Crystal; Case; Method; Remark; Result
Ti(CH3CH(CH2)CH3)Br3 adsorbed on Al-terminated Al3Ti(110); -; rev-vdW-DF2; -; "shortest adsorbate-surface Ti-Ti bond length 2.76 Å; minimum adsorbate–surface Ti–Al distance 2.78 Å; minimum adsorbate–surface Br–Al distance 2.49 Å; minimum adsorbate–surface C–Al distance 2.14 Å; largest Ti-Br bond length inside the adsorbate 2.67 Å; Ti–C bond distance in the adsorbate 2.44 Å"
methylated a-SiO2 representing SiOCH, with surface densities of 2.8 nm⁻² for Si-CH3 and 1.4 nm⁻² for OH; reaction C-H* + RuO4 → C-(RuO4·H)*, surface cell area 1.45 nm²; r2SCAN+rVV10; "one patch of a glass that a learned potential made; the slab may have a lower form"; "qB(reacting C, TS) from Bader charge analysis -0.83 e; qB(reacting H, TS) from Bader charge analysis 0.44 e"
gas-phase dissociative ionization e⁻ + GeMe(OMe)2 → GeMe(OMe)⁺ + OCH3 + 2 e⁻; -; r2SCAN-D4//ωB97X-D3(BJ); not checked against measurements; thermodynamic threshold (T = 0 K) 10.21 eV
elementary step NHNH* + * → NHN* + H* on Ru(0001); -; rev-vdW-DF2; not checked against measurements; reaction energy for separately adsorbed reactants and products -0.15 eV